formula, symmetry, functional, remark, top optical phonon [cm-1]
Al5Pt4Rh, "P4/m, #83", DFT-PBEsol, without LO-TO splitting, 356
AlCu5Co, "R3m, #160", EAM (force field), without LO-TO splitting, 280
Al6CoRh2Ru3, "Immm, #71", DFT-PBEsol, without LO-TO splitting, 372
VMg5O6, "C2/m, #12", MACE-MPA-0 (machine-learned potential), without LO-TO splitting, 494